When an O atom (bonded to 1 In, 1 Ga and 1 Zn; 3.60 Å from the defect) at an O vacancy (charge +2; the missing O was bonded to 1 In and 2 Zn; nearest metals Zn at 2.2 Å, In at 2.4 Å, Zn at 3.0 Å, Ga at 3.1 Å and Ga at 3.2 Å) in low-density non-crystalline InGaZnO$_{4}$ (mass density 5.24 g/cm³) is calculated with r2SCAN (remark: not checked against measurements; a learned potential made the glass; without the cell's charged background, about 0.2 eV higher per unit of positive charge; with the core hole its sign may differ), the initial-state ΔBE(O 1s) vs. the O mean in the defect-free film is 0.04 eV and the initial-state O 1s core-level binding energy shift relative to the same atom in the defect-free structure is 0.17 eV.